{"compound": "BrF", "space_group": "#19", "method": "r2SCAN+rVV10", "heat of formation [eV atom⁻¹]": -0.60}